Fe₆PtNi in P4/mmm by PET-OMat-S (machine-learned potential) (remark: doubtful: it relaxed to a cell whose proportions differ from the given one's by over 8%) → lowest optical phonon at the zone centre (negative if imaginary) 112.9 cm⁻¹
zinc-blende CdTe in F-43m, at 4 GPa by LDA → hole mass (harmonic mean over directions) 0.161 m_e; vs experimental value: CdTe (zincblende, F-43m) at ambient pressure: hole mass = 0.66 m_e